First-principles data

1. ordered Ge0.25Si0.75O2 in #10, B_Si (site 1 of 2), 16.7% B-doped: DFT (PBE) unit-cell edge length a 4.305 Å, cell length b 2.746 Å, c-axis lattice parameter 8.715 Å, doped-site bond distance d_avg, averaged over the 6 nearest neighbours 1.960 Å, relative change in volume per atom 1.566 %
2. Na6Cl5Br in #10: DFT (PBE) unit-cell edge length a 5.751 Å, cell length b 5.748 Å, c-axis lattice parameter 9.078 Å